First-principles data

Task: estimate the r²SCAN result for a nearest-neighbor C_{O}–Li_{i} pair in monoclinic hafnium(IV) oxide (No. 14) (charge -1, on the O site with 4 Hf at 2.14 to 2.25 Å, atom: Hf with 6 O at 2.11 to 2.31 Å, 1 C at 2.13 Å and 1 Li at 2.40 Å, 2.1 Å from the defect).
Answer: ground-state Bader charge of Hf 2.46 e and Δq_Bader(Hf) relative to the pristine bulk -0.19 e